TiAlN2 [I41/amd], Bi on Ti's site, an ordered alloy | DFT (r2SCAN) | net Bader charge of bismuth: 1.64 e | magnetic moment on the Bi atom: 0 μB | V_rel: 16.2 Å^3 | shortest Bi-N interatomic distance: 2.25 Å
AlMo3 [#223], Bi incorporated on the Mo sublattice | DFT (r2SCAN) | net Bader charge of bismuth: -0.61 e | magnetic moment on the Bi atom: 0 μB | V_rel: 10.8 Å^3 | shortest Bi-Mo interatomic distance: 2.62 Å | shortest Bi-Al interatomic distance: 2.86 Å
Bi atom inserted into amorphous Ni50Ta50, relaxed from the largest voids, mean over sites | DFT (r2SCAN) (remark: a learned potential made the glass) | QTAIM charge of Bi at the equilibrium position: -0.45 e | VB(Bi), relaxed site: 21.5 Å^3 | local moment on the Bi atom at its resting site: 0 μB | equilibrium distance between Bi and the closest atom: 2.54 Å
N6Ta5 [#193], Bi diffusing interstitially | DFT (r2SCAN) | net Bader charge of the Bi atom in the transition state: 1.51 e | magnetic moment of Bi at the transition state: 0 μB | transition-state relaxation volume: 25.1 Å^3 | shortest Bi-N interatomic distance at the saddle point: 2.10 Å
Re (rhenium) [#194], Bi diffusion by exchange with a vacancy, on Re's site, paired with a vacancy of Re | DFT (r2SCAN) | net Bader charge of the Bi atom in the transition state: 0.14 e | magnetic moment of Bi at the transition state: 0 μB | transition-state relaxation volume: 4.7 Å^3 | shortest Bi-Re interatomic distance at the saddle point: 2.78 Å
IrO2 (iridium oxide) [#136], Bi incorporated on the Ir sublattice | DFT (r2SCAN) | net Bader charge of bismuth: 2.46 e | magnetic moment on the Bi atom: 0 μB | V_rel: 10.4 Å^3 | shortest Bi-O interatomic distance: 2.08 Å